Crystal & Space group & Case & Theory & Remark & Formation energy per atom [eV atom⁻¹] \\
\hline
MnNi$_{5}$Ag$_{6}$ & Immm & - & rMS-RPBEl & doubtful: it includes the strain energy of another functional's geometry & 0.24 \\
Ca8Pt & Fm-3m & - & TPSS & doubtful: it includes the strain energy of another functional's geometry & -0.23 \\
Pb$_{5}$HgSe$_{6}$ & C2/m & - & r2SCAN meta-GGA & - & -0.57 \\
Ga$_{5}$InP$_{4}$Sb$_{2}$ & Pmm2 & - & DFT (PBEsol) & - & -0.24 \\
Sc$_{2}$CI$_{2}$ & R$\bar{3}$m & started as C2/m & rev-vdW-DF2 & - & -1.19 \\
SrIr$_{2}$Si$_{2}$ & I4/mmm & - & r2SCAN meta-GGA & - & -0.96 \\
Na$_{3}$CrH$_{6}$ & C2/m & - & DFT (PBEsol) & - & -0.15 \\
Sn$_{3}$Se$_{2}$Te & P$\bar{3}$m1 & started as P-3m1 & r2SCAN+rVV10 & - & -0.38 \\
As$_{4}$Te$_{3}$ & R$\bar{3}$m & - & HSE06 hybrid DFT & doubtful: it includes the strain energy of another functional's geometry & 0.07 \\
Fr2AsOF5 & I4mm & - & DFT (PBEsol) & doubtful: the cell isn't fully relaxed & -2.36 \\
PdAg6 & R-3m & - & PET-OMat-S (machine-learned potential) & - & -0.01 \\
Ag3AuTe2 & I4132 & - & r2SCAN meta-GGA & - & -0.10 \\
Ni7Sn & P-6m2 & - & HSE06 hybrid DFT & doubtful & -0.15 \\
Pd$_{6}$HfGe$_{4}$ & P$\bar{6}$m2 & - & r2SCAN meta-GGA & - & -0.52 \\
ZrIrAs & P4/nmm & - & DFT-LDA & doubtful: it includes the strain energy of another functional's geometry & -0.44 \\
In6Al2O & Fm-3m & - & DFT (PBEsol) & - & -0.04 \\